Crystal	Symmetry	System	Functional	Result
Cr7Ge	Pm-3	+1% biaxial strain in the (111) plane	r²SCAN+SOC	density of states within about 0.2 eV of the Fermi level 0.764 states/eV per atom
Hf2Sc4CuAu	Pmmm	+3% shear strain between [010] and [001]	r2SCAN meta-GGA	density of states within about 0.2 eV of the Fermi level 0.985 states/eV per atom; energy relative to the unstrained cell 2.917 meV/atom; shear stress 1.604 GPa